{"formula": "monoclinic ZrO2", "sg": "No. 14", "case": "nearest-neighbor Cl(O)–F(O) pair", "xc": "r²SCAN", "transition level above valence band (+4/+2) [eV]": -0.42, "transition level above valence band (+2/+1) [eV]": 3.91, "transition level above valence band (+1/0) [eV]": 4.05}
{"formula": "cubic CaIn2O4 (calcium indium oxide)", "sg": "No. 227", "case": "Mg(In) defect", "xc": "HSE06", "remark": "further charges may be stable", "transition level above valence band (+1/0) [eV]": 0.21, "transition level below conduction band (+1/0) [eV]": 3.35, "transition level above valence band (0/-1) [eV]": 0.73, "transition level below conduction band (0/-1) [eV]": 2.83}
{"formula": "stibnite Sb2S3", "case": "Sb(S) defect, site 4c at 0.38 0.25 0.56, in the growth that favours it most", "xc": "r2SCAN+rVV10 with HSE06 band edges", "formation energy with Fermi level in mid gap [eV]": 0.86}
{"formula": "type-II clathrate Ge", "case": "Ga(Ge) defect, site 96g at 0.07 0.07 0.37", "xc": "r2SCAN with HSE06 band edges", "unpaired electrons (charge 0)": 1, "unpaired electrons (charge -1)": 0.00}
{"formula": "monoclinic Li4SeO5", "sg": "No. 15", "case": "Li(i) defect, in the growth that favours it most", "xc": "r2SCAN with HSE06 band edges", "remark": "further charges may be stable", "formation energy with Fermi level at valence band top (charge +1) [eV]": -1.36, "formation energy with Fermi level at valence band top (charge 0) [eV]": 2.24}
{"formula": "hexagonal Mg3ReH7 (magnesium rhenium hydride)", "sg": "No. 194", "case": "(10-10) surface, Mg2H3-terminated, with 4 H beneath, from the bulk band edges", "xc": "HSE06", "electron affinity [eV]": 1.08}
{"formula": "orthorhombic MgCd2Se2S", "sg": "No. 36", "case": "(310) surface, CdSe-terminated, with MgCdSeS beneath, from the bulk band edges", "xc": "r2SCAN+rVV10", "electron affinity [eV]": 4.41}
{"formula": "orthorhombic Mg2AsN3", "sg": "No. 36", "case": "Vac(N) defect, site 8b at 0.15 0.19 0.41", "xc": "DD-RSH-CAM", "remark": "further charges may be stable", "transition level above valence band (0/-1) [eV]": 4.85, "transition level below conduction band (0/-1) [eV]": 0.10}
{"formula": "α-Si3N4", "sg": "No. 159", "case": "P(Si) defect, site 6c at 0.09 0.83 0.29", "xc": "r2SCAN with HSE06 band edges", "remark": "further charges may be stable", "transition level above valence band (+1/-1) [eV]": 4.33, "transition level below conduction band (+1/-1) [eV]": 1.80}
{"formula": "LaSeCl", "sg": "Pnma", "case": "(001) surface, ending in Cl over La, from the bulk band edges", "xc": "r2SCAN+rVV10", "ionization energy [eV]": 5.44}
{"formula": "FeSbSe", "sg": "P21/c", "case": "F on Se's site, in the growth that favours it most", "xc": "r2SCAN with HSE06 band edges", "formation energy with Fermi level at valence band top (charge +1) [eV]": 1.68, "formation energy with Fermi level at valence band top (charge 0) [eV]": 2.12, "formation energy with Fermi level at valence band top (charge -1) [eV]": 2.98, "formation energy with Fermi level at valence band top (charge -3) [eV]": 5.74}
{"formula": "monoclinic Y2ZnO4 (yttrium zinc oxide)", "sg": "No. 12", "case": "Mg(Y) defect, site 4i at 0.11 0 0.45", "xc": "r2SCAN with HSE06 band edges", "zero phonon line (electron capture at charge 0) [eV]": 3.45, "relaxation energy (electron capture at charge 0) [eV]": 1.47, "mean phonon energy (electron capture at charge 0) [meV]": 56, "lower bound on the Huang Rhys factor (electron capture at charge 0)": 26.3, "classical barrier to nonradiative capture (electron capture at charge 0) [eV]": 0.66, "emission peak if radiative (electron capture at charge 0) [eV]": 1.98}
{"formula": "trigonal ordered Ge0.75Si0.25O2", "sg": "No. 154", "case": "Al(Si) defect, in the growth that favours it most", "xc": "r2SCAN with HSE06 band edges", "remark": "further charges may be stable", "formation energy with Fermi level in mid gap [eV]": 1.27}
{"formula": "zinc-blende GaP", "case": "nearest-neighbor S(P)–Vac(Ga) pair", "xc": "HSE06", "net spin moment (charge -1) [μB]": 1, "net spin moment (charge -2) [μB]": 0}
{"formula": "hexagonal KNbS2 (potassium niobium sulfide)", "sg": "No. 194", "case": "Cl(S) defect", "xc": "r2SCAN with HSE06 band edges", "emission width at 300 K (hole capture at charge 0) [eV]": 0.28}
{"formula": "orthorhombic K2AuSb (potassium gold antimonide)", "sg": "No. 63", "case": "(110) surface, terminated by a half-occupied layer of K, with Sb beneath, from the bulk band edges", "xc": "r2SCAN+rVV10", "ionization energy [eV]": 2.56}